First-principles data

InScSe3(010) surface [Cmc21] by r²SCAN+rVV10 => VBM depth below vacuum 6.29 eV